Crystal	System	Functional	Remark	Core-level C 1s binding energy (from the vacuum level of the adsorbate-free surface, calibrated to one measured line) [eV]
HfO2(001) (monoclinic, hydroxylated, bridging OH at 7.6 nm⁻²)	C atom (in C8H24N4Ta; bonded to 3 H and N; one of 8 alike) of the adsorbed product of the step O-H* + Ta(NMe2)5 → O-Ta(NMe2)4* + HNMe2, at a coverage of 0.95/nm²	r²SCAN ΔSCF on r²SCAN+rVV10 geometries	its lab check passed, but had no case like this; the product may have lower forms	290.48